Computed values

Formula, Symmetry, Case, Theory, Result
monoclinic LuCu3O6, #12, (0 0 1)-oriented surface, r2SCAN+U+rVV10, IP 6.45 eV
tetragonal Bi2MgO4, #130, -, r²SCAN, net magnetic moment μ 0.00 μB/atom
Sc5AgPb3, P63/mcm, -, r²SCAN, bulk modulus B0 74 GPa
orthorhombic molybdenum sesquioxide (Mo2O3), #60, -, r²SCAN, calculated bandgap energy 0.07 eV
orthorhombic NbGaAl, #44, (0 1 3)-oriented surface, r²SCAN, specific surface energy 1.07 J/m^2
MgPa2O6, P-31m, -, HSE, ΔHf -3.31 eV atom⁻¹
Tl2SrS2, R-3m, -, rev-vdW-DF2, net magnetic moment μ 0.00 μB/atom
monoclinic Zr4N5, #12, -, r²SCAN, ΔHf -1.84 eV atom⁻¹